compound	system	functional	remark	quadrupolar coupling constant of ⁹¹Zr [MHz]
monoclinic ZrO2	Ga_Zr, charge 0, spin 1/2, about C1 symmetry, nucleus: Zr with 7 O at 2.03 to 2.28 Å, 2.28 Å from the atom with the most spin	PBEsol on HSE06 geometries	a lower, rearranged state exists; the sign means little, as η is near 1	-20.9